Simulation summary

When a substitutional nitrogen impurity (N_O) in an amorphous oxide of In and Ga in the atomic ratio 1:2 (O site, original bond lengths 1.78 Å (Ga), 2.05 Å (In), 2.12 Å (In), Fermi energy at the CBM, relative to ½N$_{2}$ and ½O$_{2}$) is calculated with r²SCAN (remark: a learned potential made the glass; not checked against measurements, and a related check on crystals missed; one site in one model), the defect formation energy, q = -1 is 4.46 eV.
When a Ga atom (bonded to 4 O at 1.83 to 1.90 Å) (the highest in coupling of 3 such) in amorphous Ga-Zn-O with Ga:Zn = 2:1 (pristine, quenched model 1) is calculated with HSE06 on r²SCAN geometries (remark: such values missed their lab check; a learned potential made the glass), the NQCC C_Q for Ga-71 is 10.1 MHz.
When an O atom (neighbours Zn at 1.93 Å (which has 5 O), Zn at 2.00 Å (4 O), Zn at 2.03 Å (4 O), In at 2.18 Å (4 O); 3.02 Å from the defect) at an O vacancy (charge +1; the missing O was bonded to 1 In and 2 Zn; nearest metals Zn at 1.9 Å, In at 2.0 Å, Zn at 2.9 Å, Zn at 3.3 Å and Zn at 3.4 Å) in amorphous In-Zn oxide (In:Zn = 1:2) is calculated with HSE06 on r²SCAN geometries (remark: not checked against measurements; a learned potential made the glass; it may ionize in a larger cell; this form is never the stable one in HSE06), the isotropic component of the ¹⁷O hyperfine tensor is -63.5 MHz, the ¹⁷O HFC tensor principal value of least magnitude is -50.2 MHz, the intermediate-magnitude principal component of the oxygen-17 hyperfine interaction is -50.3 MHz and the principal value of A(¹⁷O) with the largest magnitude is -90.2 MHz.
We ran HSE06-D3(BJ)//r²SCAN+rVV10 on the reaction [C8H17S]* + Mo(CO)6 → [C8H17S]Mo(CO)5* + CO at a full inhibitor layer of 1-octanethiol (bound by OctSH + OH* → C8H17S* + H2O; 4.5 per nm²), less one molecule per cell, on a-Al$_{2}$O$_{3}$ (7.2 OH/nm²) (A = 1.11 nm² per cell) (remark: not checked against measurements; one patch of a glass that a learned potential made; the slab has a lower form) and found that its ΔE$_{r}$ for forming the adsorbed products from the non-interacting reactants is 0.69 eV and its reaction energy from the separated reactants to the separated products is 0.84 eV.
We ran ωB97M-V//ωB97X-D3(BJ) on the gas-phase EI fragmentation pathway InCl$_{3}$(OH$_{2}$) + e⁻ → InCl$_{2}$(OH$_{2}$) + Cl⁺ + 2e⁻ (remark: not checked against measurements) and found that its thermochemical threshold E$_{th}$(0 K) is 16.85 eV.
We ran HSE06 on r²SCAN geometries on an O atom (bonded to 4 In and 1 Zn at 2.11 to 2.49 Å) in In-Ga-Zn oxide (amorphous, 3:1:2 metal atomic ratio) (pristine, quenched model 6) (remark: such values missed their lab check; a learned potential made the glass; the sign means little, as η is near 1) and found that its oxygen-17 quadrupolar coupling C_Q is -2.24 MHz.
We ran r²SCAN-D4//PBE0-D3(BJ) on the gas-phase reaction Ge2H6 + NH3 → GeH3(NH2) + GeH4 (remark: not checked against measurements) and found that its reaction enthalpy change, ΔH$_{rxn}$ (298 K) is 35.6 kJ/mol.
When H$_{2}$(ads) on C$_{6}$H$_{6}$-precovered Mo(110) with a C$_{6}$H$_{6}$ areal density of 1.1 × 10^14 cm⁻² (in-plane cell area 1.75 nm²) is calculated with optB88-vdW//rev-vdW-DF2 (remark: the same calculation in rev-vdW-DF2 missed its lab check on clean surfaces; it may split as it lands; the clean surface's cell may differ in width), the adsorption energy difference from the bare surface (positive if weaker) is 0.00 eV.
When the F–F complex (F$_\text{i}$–F$_\text{O}$) in monoclinic IGZO (space group P2/m, monoclinic) (Ga and Zn ordered in rows, charge +1, spin 1/2, on the O site with 2 Ga and 2 Zn at a mean 1.99 Å, about C1 symmetry, nucleus: Zn with 5 O at 1.96 to 2.13 Å, 2.13 Å from the atom with the most spin) is calculated with HSE, the eQV_zz/h (⁶⁷Zn) is -12.3 MHz, the quadrupole asymmetry parameter is 0.51, the spin density integrated over the atom's Voronoi cell is -0.003 electrons, the PAW-sphere s spin population of the atom is -0.006 electrons, the integrated p spin density inside the atomic PAW sphere is -0.006 electrons and the atomic d spin population ρ$_{d}$ (PAW sphere) is 0.010 electrons.
When the Ge–C complex (GeSi–CSi) in alpha-quartz silica (charge +1, spin 1/2, about C1 symmetry, nucleus: Si with 4 O at 1.61 Å, 4.12 Å from the atom with the most spin) is calculated with PBEsol on HSE06 geometries (remark: the isotropic part lacks core polarization), the ²⁹Si isotropic hyperfine coupling constant is -0.35 MHz and the A$_{dip}$(²⁹Si) (A∥ = A$_{iso}$ + 2A_dip) is -0.33 MHz.
When the elementary step TaF* + H* → Ta* + HF* on TaSi$_{2}$(10$\bar{1}$2) with Si termination is calculated with harmonic transition-state theory on r²SCAN+rVV10//rev-vdW-DF2 (remark: the same calculation in rev-vdW-DF2 missed its lab check on barriers; only an estimate, as no saddle converged), the log10 of the forward rate constant in site⁻¹ s⁻¹ at 200 °C and unit coverages is -17.3, the log10 of the forward rate constant in site⁻¹ s⁻¹ at 300 °C and unit coverages is -11.6 and the log10 of the forward rate constant in site⁻¹ s⁻¹ at 400 °C and unit coverages is -7.6.
When a free-standing 0.67 nm thick (110) film of cubic rhodium (space group Fm$\bar{3}$m, cubic) (5 monolayers) is calculated with PBEsol + non-self-consistent spin-orbit coupling on rescaled r²SCAN geometries (remark: functionals differ widely on its moments), the electronic density of states at the Fermi energy, N(E$_{F}$) is 2.04 states/(eV atom).
When the gas-phase dissociative electron attachment e⁻ + AlH2(AsH3) → AlH2⁻ + AsH3 is calculated with B2GP-PLYP-D3(BJ)//ωB97X-D3(BJ) (remark: not checked against measurements), the thermochemical threshold E$_{th}$(0 K) is -0.48 eV.
We ran DFT-LDA on layered hexagonal AlN alloyed with Sc (4.17% of the cation sublattice), flat layers imposed (cell and ions relaxed to zero stress, single Al$_{46}$Sc$_{2}$N$_{48}$ SQS cell) (remark: not checked against measurements) and found that its relative energy (wurtzite phase = 0) is 157.0 meV per formula unit.
When a shorted capacitor of monoclinic (P21/c) Hf0.5Zr0.5O2 (001) between Si-ended CoSi2(001) electrodes (8 cation planes thick, ordered alloy, clamped to the polar phase's lattice, twofold axis a along the polar phase's long axis, fluorite-type CoSi2 strained to fit the film, abrupt single-domain model) is calculated with PBEsol with a finer k-mesh on r²SCAN+rVV10 geometries (remark: not checked against measurements; the electrode is strained by up to 5.1%), the change in the capacitor's total energy on going from the polar film to this phase is -31 meV per formula unit.
When the reaction [C2H3O2]* + Ti(NMe2)4 → NMe2* + [C2H3O2]Ti(NMe2)3* (Ti(NMe2)4 = tetrakis(dimethylamido)titanium) at a full inhibitor layer of acetic acid (bound by AcOH → C2H3O2* + ½ H2; 7.6 per nm²), less one molecule per cell, on bare Ru(0001) (1.57 nm² cell, gas at 10 Pa) is calculated with transition-state theory on optB88-vdW//r²SCAN+rVV10 (remark: not checked against measurements; a chelated product may be lower; a product has no bond to the surface, and might desorb; the product can fall back, so it assumes a further step that takes 1 s; with estimated vibrations), the common logarithm of the net per-site reaction rate in s⁻¹ at 150 °C, competition from other reactions ignored is -26.7, the common logarithm of the net per-site reaction rate in s⁻¹ at 250 °C, competition from other reactions ignored is -22.9 and the common logarithm of the net per-site reaction rate in s⁻¹ at 350 °C, competition from other reactions ignored is -21.6.
We ran rev-vdW-DF2 on the band of the symmetric Si-Cl stretch of Cl bonded to Si (one mode per cell) at the reacting site after the step SiCl2(g) + Cl* → SiCl3* (at a surface Si atom) on Cl-terminated Si(110) (in-plane cell area of 1.3 nm²) (remark: the product may have lower forms) and found that its average length of the bonds undergoing the stretching vibration is 2.053 Å.
When a free-standing HfO$_{2}$ slab (parent phase: polar orthorhombic Pca21, orientation: (011), cation layers: 8) (polar axis along c, 3 NH$_{3}$ adsorbed on each surface per 37 Å² cell) is calculated with r²SCAN on r²SCAN+rVV10 geometries (remark: not checked against measurements; includes the effect of the field from its faces' net charge; rough, as the bare film leaves this phase), the E$_{ads}$ per NH$_{3}$ on the clean slab (negative if exothermic) is -0.730 eV.
We ran r²SCAN+rVV10 on ZrO$_{2}$ in the tetragonal P42/nmc structure with Mn replacing 9.38% of the cations, charge-balanced by vacancies on 4.69% of the O sites (cell and ions relaxed to zero stress, single Zr$_{29}$Mn$_{3}$O$_{61}$ SQS cell) (remark: not checked against measurements; an electronic state is unsure) and found that its shortest pseudocubic lattice parameter is 5.081 Å, its middle pseudocubic lattice parameter is 5.083 Å and its longest pseudocubic lattice parameter is 5.144 Å.
When L12 NbZn3 (space group Pm-3m) is calculated with RPBE + Boltzmann transport with electron-phonon scattering (remark: the same calculation in r2SCAN missed its lab check on Hall coefficients for a constant mean free path; may not be converged), the ordinary Hall effect (OHE) coefficient at 295 K (weak field, negative for electrons) is 0.063 ×10⁻¹⁰ m³/C and the phonon-limited μ$_{H}$(295 K) is 0.51 cm² V⁻¹ s⁻¹.
We ran r²SCAN on S substituting for Si at the coincidence interface of C54 TiSi2(001) with Si-terminated 3C-SiC(111) (most stable site, one solute atom per 0.59 nm², matched at 3:7 surface cells, rotated by 10.7°, SiC strained by 1.6% and 1%, with a the shortest axis and c the longest) (remark: an idealized interface, with no sites tried inside the SiC) and found that its shortest S-Ti distance from the solute is 2.39 Å, its shortest S-Si distance from the solute is 2.42 Å, its Bader charge of the S solute is -1.16 e and its Voronoi polyhedral volume of the S solute atom is 15.5 Å³.
We ran HSE06 on r²SCAN+rVV10 geometries on polar orthorhombic (Pca21) HfO2 with Ca on 3.12% of the cation sites and compensating vacancies on 1.56% of the O sites (clamped to the polar phase's (001) plane at 0% biaxial strain, in its own lowest orientation, one quasi-random Hf31CaO63 cell) (remark: not checked against measurements) and found that its relative energy with respect to the ferroelectric Pca2_1 film is 0.0 meV per formula unit.
When an extra Zn atom in borosilicate glass with four B to 15 Si (charge 0, mean over cells' lowest sites) is calculated with HSE06 on r²SCAN geometries (remark: not checked against measurements; the glass is a bond-switching model), the E$_{sol}$ (ref. free Zn atom) is 0.02 eV.
When the ligand redistribution WOF$_{4}$(g) + AlH$_{3}$(g) → WH(O)F$_{3}$(g) + AlH$_{2}$F(g) is calculated with r²SCAN-D4//ωB97X-D3(BJ) (remark: not checked against measurements), the enthalpy change from reactants to products at 298 K is -44.1 kJ/mol.